Simulation summary

[MACE-MPA-0 (machine-learned potential)] GaMnPd₂ [Fm3̄m]: volume = 15.0 Å³ per atom